Simulation summary

At the PBEsol + a wind-force scattering model level, the exchange of a host Si atom with a neighboring Si vacancy in rhodium silicide (RhSi) (Pnma, no. 62) (3.09 Å jump with fractional vector 0, -1, 0) (remark: the same calculation in r2SCAN missed its lab check; may be far off, as the crystal has few carriers; its sign is often wrong in transition metals; the jump passes through an intermediate minimum) shows an electron-wind coefficient K, the wind's effective charge times the resistivity (negative if pushed along the electron flow) (current along the jump) of 63 μΩ cm.
According to r2SCAN + a wind-force scattering model, the V solute–vacancy exchange jump into a neighboring Ru site of ruthenium (Ru) (P6<sub>3</sub>/mmc, no. 194) (2.64 Å jump with fractional vector 0.33, 0.67, 0.5) (remark: this method missed its lab check; its sign is often wrong in transition metals) has an electron-wind coefficient K, the wind's effective charge times the resistivity (negative if pushed along the electron flow) (current along the jump) of 122 μΩ cm, an electron-wind coefficient K, the wind's effective charge times the resistivity (negative if pushed along the electron flow) (current along c) of 113 μΩ cm and an electron-wind coefficient K, the wind's effective charge times the resistivity (negative if pushed along the electron flow) (current across c) of 139 μΩ cm.